Simulation summary

Crystal & Symmetry & Case & Theory & Remark & Result \\
\hline
BrCl & Cmcm & -1% biaxial strain in the (100) plane & PBEsol+D4 & doubtful: it relaxed to a cell whose proportions differ from the given one's by over 8% & lowest optical phonon at the zone centre (negative if imaginary) 47.10 cm⁻¹ \\
ordered Mg$_{2}$Sn$_{0.5}$Ge$_{0.5}$O$_{4}$ & P3m1, No. 156 & - & r2SCAN & without LO-TO splitting & highest zone-center phonon frequency 781 cm⁻¹ \\
S & P3221 & - & rVV10 & doubtful: it relaxed to a cell whose proportions differ from the given one's by over 8% & lowest optical phonon at the zone centre (negative if imaginary) 19.64 cm⁻¹ \\
NaLa$_{2}$InTe$_{4}$ & P2/m, No. 10 & - & r2SCAN & - & formation energy -1.45 eV per atom \\
ordered Al$_{1.5}$Ga$_{0.5}$CO & Fmm2, No. 42 & +1.6% [010] uniaxial strain, lateral dimensions fixed & r2SCAN+SOC & - & calculated band gap 1.40 eV \\
KInO$_{2}$ & P$\bar{3}$m1, No. 164 & - & HSE06 & - & calculated smallest direct gap 3.826 eV \\
Ca$_{2}$AuGa$_{3}$ & Cm, No. 8 & - & HSE06 & - & calculated band gap 0.00 eV \\
ZrSn3O8 & Cm & - & r2SCAN & - & volume 14.3 Å³ per atom \\